Calculated properties

crystal; symmetry; method; result
CaBa2Se3; Fddd, orthorhombic; r2SCAN+rVV10; "⟨q_Bader⟩(Ba) 1.42 e; ⟨q_Bader⟩(Ca) 1.53 e; ⟨q_Bader⟩(Se) -1.46 e"
C10H19Br2N3; P21; r2SCAN+rVV10; "⟨q_Bader⟩(C) 0.21 e; ⟨q_Bader⟩(H) 0.17 e; ⟨q_Bader⟩(N) -1.26 e; ⟨q_Bader⟩(Br) -0.74 e"
AgSrSbTe3; P21/m, monoclinic; r2SCAN+rVV10; "⟨q_Bader⟩(Ag) 0.04 e; ⟨q_Bader⟩(Sr) 1.48 e; ⟨q_Bader⟩(Sb) 0.73 e; ⟨q_Bader⟩(Te) -0.75 e"
CdSn2F6·6H2O; P-1, triclinic; r2SCAN+rVV10; "⟨q_Bader⟩(Cd) 1.42 e; ⟨q_Bader⟩(Sn) 1.57 e; ⟨q_Bader⟩(O) -1.26 e; ⟨q_Bader⟩(H) 0.65 e; ⟨q_Bader⟩(F) -0.79 e"
C22H8F8; P-1, triclinic; r2SCAN+rVV10; "⟨q_Bader⟩(C) 0.22 e; ⟨q_Bader⟩(H) 0.07 e; ⟨q_Bader⟩(F) -0.67 e"
In5S4; Pa-3, cubic; r2SCAN+rVV10; "⟨q_Bader⟩(In) 0.74 e; ⟨q_Bader⟩(S) -0.93 e"
Eu2CuS2O12H4; P21/c, monoclinic; r2SCAN+U; "⟨q_Bader⟩(Eu) 2.20 e; ⟨q_Bader⟩(Cu) 1.26 e; ⟨q_Bader⟩(H) 0.60 e; ⟨q_Bader⟩(S) 4.08 e; ⟨q_Bader⟩(O) -1.35 e"
Zn2InGa6; C2/m; r²SCAN; "⟨q_Bader⟩(Zn) 0.00 e; ⟨q_Bader⟩(In) 0.32 e; ⟨q_Bader⟩(Ga) -0.05 e"
CoMg2Sc6; Amm2, orthorhombic; r²SCAN; "⟨q_Bader⟩(Sc) 0.88 e; ⟨q_Bader⟩(Mg) -0.93 e; ⟨q_Bader⟩(Co) -2.93 e"
AgTl2LiS4; I-4, tetragonal; r2SCAN+rVV10; "⟨q_Bader⟩(Li) 0.88 e; ⟨q_Bader⟩(Tl) 0.95 e; ⟨q_Bader⟩(Ag) 0.42 e; ⟨q_Bader⟩(S) -0.80 e"
Al3WNb12; Pmmm, orthorhombic; r²SCAN; "⟨q_Bader⟩(Nb) 0.18 e; ⟨q_Bader⟩(W) -1.26 e; ⟨q_Bader⟩(Al) -0.31 e"
Cr5FrSe8; C2/m, monoclinic; r²SCAN; "⟨q_Bader⟩(Fr) 0.82 e; ⟨q_Bader⟩(Cr) 1.26 e; ⟨q_Bader⟩(Se) -0.89 e"
Zn3AuSc4; P4/mmm, tetragonal; r²SCAN; "⟨q_Bader⟩(Sc) 1.50 e; ⟨q_Bader⟩(Au) -1.79 e; ⟨q_Bader⟩(Zn) -1.40 e"
BaB2C2; I4/mcm, tetragonal; r²SCAN; "⟨q_Bader⟩(Ba) 1.38 e; ⟨q_Bader⟩(B) 1.81 e; ⟨q_Bader⟩(C) -2.50 e"
ordered Ba0.8Sr0.2Br2; I4/m, tetragonal; r2SCAN+rVV10; "⟨q_Bader⟩(Ba) 1.58 e; ⟨q_Bader⟩(Sr) 1.63 e; ⟨q_Bader⟩(Br) -0.80 e"
SnGa5Zn; P4/mmm, tetragonal; r²SCAN; "⟨q_Bader⟩(Zn) 0.11 e; ⟨q_Bader⟩(Ga) -0.04 e; ⟨q_Bader⟩(Sn) 0.12 e"
C6H4BClF3NO2; C2/c, monoclinic; r2SCAN+rVV10; ⟨q_Bader⟩(F) -0.67 e
MoTe2; P21/m; r2SCAN+rVV10; "⟨q_Bader⟩(Mo) 0.65 e; ⟨q_Bader⟩(Te) -0.32 e"
Sn3RuSr; I4mm, tetragonal; r²SCAN; "⟨q_Bader⟩(Sr) 1.40 e; ⟨q_Bader⟩(Ru) -0.95 e; ⟨q_Bader⟩(Sn) -0.15 e"
MoY2Ba3O9; C2/c, monoclinic; r²SCAN; "⟨q_Bader⟩(Ba) 1.58 e; ⟨q_Bader⟩(Y) 2.18 e; ⟨q_Bader⟩(Mo) 2.87 e; ⟨q_Bader⟩(O) -1.33 e"
Co5Fe12Ce2; R-3m, rhombohedral; r²SCAN; "⟨q_Bader⟩(Ce) 1.38 e; ⟨q_Bader⟩(Fe) -0.10 e; ⟨q_Bader⟩(Co) -0.32 e"
Ca2La2Rh3; R-3m; r²SCAN; "⟨q_Bader⟩(Ca) 1.26 e; ⟨q_Bader⟩(La) 1.22 e; ⟨q_Bader⟩(Rh) -1.65 e"
HfPd8Zn2; C2/m; r²SCAN; "⟨q_Bader⟩(Hf) 1.88 e; ⟨q_Bader⟩(Pd) -0.36 e; ⟨q_Bader⟩(Zn) 0.51 e"
CoMnCaC2; I-4m2, tetragonal; r²SCAN; "⟨q_Bader⟩(Ca) 1.43 e; ⟨q_Bader⟩(Mn) 0.90 e; ⟨q_Bader⟩(Co) 0.36 e; ⟨q_Bader⟩(C) -1.34 e"
C8H8HoNO9; P-1, triclinic; r2SCAN+rVV10; "⟨q_Bader⟩(N) -1.36 e; ⟨q_Bader⟩(H) 0.42 e; ⟨q_Bader⟩(Ho) 2.32 e; ⟨q_Bader⟩(C) 0.89 e; ⟨q_Bader⟩(O) -1.27 e"
Cu3GeS4; Pmn21, orthorhombic; r²SCAN; "⟨q_Bader⟩(Cu) 0.60 e; ⟨q_Bader⟩(Ge) 1.34 e; ⟨q_Bader⟩(S) -0.78 e"
Ba2LaCr2TaO8; P4/mmm; r2SCAN+U; "⟨q_Bader⟩(Ba) 1.58 e; ⟨q_Bader⟩(La) 2.03 e; ⟨q_Bader⟩(Cr) 1.38 e; ⟨q_Bader⟩(Ta) 2.99 e; ⟨q_Bader⟩(O) -1.37 e"
CsRbMnBr4; P21/m; r2SCAN+U+rVV10; "⟨q_Bader⟩(Cs) 0.86 e; ⟨q_Bader⟩(Rb) 0.85 e; ⟨q_Bader⟩(Mn) 1.27 e; ⟨q_Bader⟩(Br) -0.74 e"
C5H6ClN3; P21/c, monoclinic; r2SCAN+rVV10; "⟨q_Bader⟩(C) 0.34 e; ⟨q_Bader⟩(H) 0.25 e; ⟨q_Bader⟩(N) -0.99 e; ⟨q_Bader⟩(Cl) -0.26 e"
C12H11Br2HgN9O; P-1, triclinic; r2SCAN+rVV10; "⟨q_Bader⟩(Hg) 0.81 e; ⟨q_Bader⟩(C) 0.65 e; ⟨q_Bader⟩(O) -1.23 e; ⟨q_Bader⟩(N) -0.98 e; ⟨q_Bader⟩(H) 0.22 e; ⟨q_Bader⟩(Br) -0.45 e"
BiPd6Ba2Sb; C2/m, monoclinic; r2SCAN+rVV10; "⟨q_Bader⟩(Ba) 1.35 e; ⟨q_Bader⟩(Pd) -0.46 e; ⟨q_Bader⟩(Bi) -0.04 e; ⟨q_Bader⟩(Sb) 0.12 e"
Mg2VRh3; P4/mmm; r²SCAN; "⟨q_Bader⟩(Mg) 1.58 e; ⟨q_Bader⟩(V) 1.22 e; ⟨q_Bader⟩(Rh) -1.46 e"